Calculated properties

When HfCl4 adsorbed on a full inhibitor layer of butanoic acid (bound by nPrCOOH → C4H7O* + O* + ½ H2; 4.0 per nm²) on bare W(110) (1.48 nm² cell) is calculated with r²SCAN+rVV10, the shortest distance from the molecule's Cl to the surface's W is 2.62 Å, the shortest distance from the molecule's Hf to an inhibitor's O is 2.15 Å, the height of the precursor's Hf above the undisturbed layer's top heavy atom is -2.3 Å and the net Bader charge of the adsorbed molecule is -0.01 e.